DFT results

With vdW-DF3-opt1, we obtain for L10 TiIr a density of states within about 0.4 eV of the Fermi level of 0.954 states/eV per atom.
Calculations on V₃Mo₃Sn₂ (R3̄, no. 148) (2 + 2 superlattice) with PBEsol yield a density of states within about 0.4 eV of the Fermi level of 0.590 states/eV per atom, a shear modulus (Hill average) of 98.62 GPa, a Young's modulus (Hill average) of 255.6 GPa, a Poisson's ratio (Hill average) of 0.296, a longitudinal speed of sound in a polycrystal of 6.105 km/s and a transverse speed of sound in a polycrystal of 3.287 km/s.
With PBEsol, we obtain for Sc₄AuCuAgCd (R3m, no. 160) (1 + 1 superlattice) a density of states within about 0.4 eV of the Fermi level of 0.913 states/eV per atom.
Calculations on La2ZrTiSiGe (P2221) (1 + 1 superlattice) with r2SCAN yield a density of states within about 0.4 eV of the Fermi level of 1.127 states/eV per atom.
With optB88-vdW, we obtain for NbSeS (C2/m) a density of states within about 0.4 eV of the Fermi level of 0.549 states/eV per atom.
With HSE06, we obtain for BaSrCoGe (Pm, no. 6) (1 + 1 superlattice) a density of states within about 0.4 eV of the Fermi level of 0.828 states/eV per atom.
With HSE06, we obtain for U₂SbAsSe₂ (P2₁/m, no. 11) (2 + 2 superlattice) a density of states within about 0.4 eV of the Fermi level of 0.352 states/eV per atom, a spin polarisation near the Fermi level of 53.10 % and a largest spin moment on one atom of 2.490 μB.
Calculations on Pd2Al (I4/mcm) with HSE12s yield a density of states within about 0.4 eV of the Fermi level of 0.283 states/eV per atom.
With PBEsol+D3(BJ), we obtain for Ag₂AuIn (P3m1, no. 156) a density of states within about 0.4 eV of the Fermi level of 0.258 states/eV per atom.
Calculations on Y₂AlSn₂ (Immm, no. 71) with HISS yield a density of states within about 0.4 eV of the Fermi level of 0.410 states/eV per atom.
With SOGGA, we obtain for Sr6Sn2O (P-3m1) (remark: doubtful: the average over energy may be far from the value at the Fermi level itself, and can even change the other way) a density of states within about 0.4 eV of the Fermi level of 0.345 states/eV per atom.
With PBEsol, we obtain for Pt₆SnPb (Fm3̄m, no. 225) (1 + 1 superlattice) a density of states within about 0.4 eV of the Fermi level of 0.338 states/eV per atom.
With HSEsol+SOC, we obtain for Ba2Mg4Au2ZnCd (P4mm) (1 + 1 superlattice) a density of states within about 0.4 eV of the Fermi level of 0.556 states/eV per atom.
With revTPSS, we obtain for RhPtAg (P2/m, no. 10) (1 + 1 superlattice) a density of states within about 0.4 eV of the Fermi level of 1.196 states/eV per atom.
Calculations on WPd4 (I4/m) with PBEsol yield a density of states within about 0.4 eV of the Fermi level of 0.693 states/eV per atom.
With LDA, we obtain for TiCoSi (Pnma) a density of states within about 0.4 eV of the Fermi level of 0.776 states/eV per atom.